| crystal | symmetry | theory | incompressibility [GPa] |
|---|---|---|---|
| Li2MnV(PO4)2F2 | P-1 | r2SCAN+U | 85 |